{"compound": "NbMoW2Se8", "space_group": "Pmm2", "method": "PET-OMat-S (machine-learned potential)", "remark": "doubtful: it includes the strain energy of another functional's geometry", "mixing energy relative to NbW3Se8 and NbMo3Se8 in the Pmm2 structure [meV per atom]": 4.250}